{"formula": "ScPtAl", "sg": "P63/mmc, #194", "xc": "r2SCAN", "total magnetic moment per atom [μB/atom]": 0.00}
{"formula": "BaGa2Sb2O7", "sg": "R32, #155", "xc": "r2SCAN+rVV10", "total magnetic moment per atom [μB/atom]": 0.00}
{"formula": "CuFeO3", "sg": "Cmmm", "xc": "r2SCAN+U", "total magnetic moment per atom [μB/atom]": 0.00}
{"formula": "Mg2Pd3In3", "sg": "R-3m, #166", "xc": "MS2", "total magnetic moment per atom [μB/atom]": 0.00}
{"formula": "Dy3GaO6", "sg": "Cmc21", "xc": "r2SCAN", "remark": "4f moments left out", "total magnetic moment per atom [μB/atom]": 0.00}
{"formula": "Tb2C2Te", "sg": "C2/c, #15", "xc": "HSE06", "remark": "4f moments left out", "total magnetic moment per atom [μB/atom]": 0.00}
{"formula": "VFeCo4Ga2", "sg": "P4/mmm, #123", "xc": "r2SCAN", "total magnetic moment per atom [μB/atom]": 0.00}
{"formula": "LuSn2", "sg": "Cmcm, #63", "xc": "r2SCAN", "total magnetic moment per atom [μB/atom]": 0.00}
{"formula": "Mg8Ag", "sg": "I4/mmm, #139", "xc": "r2SCAN", "total magnetic moment per atom [μB/atom]": 0.00}
{"formula": "Y3AlC", "sg": "Pm-3m", "xc": "r2SCAN+rVV10", "total magnetic moment per atom [μB/atom]": 0.00}
{"formula": "Ba6IrO2", "sg": "C2/c, #15", "xc": "r2SCAN", "total magnetic moment per atom [μB/atom]": 0.07}
{"formula": "Hf2NbAl", "sg": "P4/mmm, #123", "xc": "r2SCAN", "total magnetic moment per atom [μB/atom]": 0.00}
{"formula": "La2Bi4O9", "sg": "C2, #5", "xc": "r2SCAN", "total magnetic moment per atom [μB/atom]": 0.00}
{"formula": "KBa4O5", "sg": "Immm", "xc": "PBEsol", "remark": "the magnetic order is undecided", "total magnetic moment per atom [μB/atom]": 0.09}
{"formula": "TlRhTe2", "sg": "R-3m, #166", "xc": "r2SCAN+rVV10", "total magnetic moment per atom [μB/atom]": 0.00}
{"formula": "CaCu6Ge2", "sg": "P4/mmm, #123", "xc": "PBEsol", "total magnetic moment per atom [μB/atom]": 0.00}
{"formula": "1T-molybdenum(IV) sulfide", "sg": "P-3m1, #164", "xc": "r2SCAN+rVV10", "total magnetic moment per atom [μB/atom]": 0.00}
{"formula": "ErNiSi3", "sg": "Cmmm, #65", "xc": "r2SCAN", "remark": "4f moments left out", "total magnetic moment per atom [μB/atom]": 0.00}
{"formula": "Sr3B2S6", "sg": "C2/c", "xc": "r2SCAN", "total magnetic moment per atom [μB/atom]": 0.00}
{"formula": "zinc rhodate (ZnRh2O4)", "sg": "Fd-3m, #227", "xc": "HSE06", "total magnetic moment per atom [μB/atom]": 0.00}
{"formula": "LiCd2InTe4", "sg": "I-42m, #121", "xc": "r2SCAN+rVV10", "total magnetic moment per atom [μB/atom]": 0.00}
{"formula": "Ba4NdIr3O12", "sg": "C2/m, #12", "xc": "r2SCAN", "remark": "4f moments left out", "total magnetic moment per atom [μB/atom]": 0.00}
{"formula": "Dy2ZrN3", "sg": "P-3m1", "xc": "r2SCAN", "remark": "4f moments left out", "total magnetic moment per atom [μB/atom]": 0.00}
{"formula": "inverse spinel dizinc stannate", "sg": "Imma, #74", "xc": "HSE06", "total magnetic moment per atom [μB/atom]": 0.00}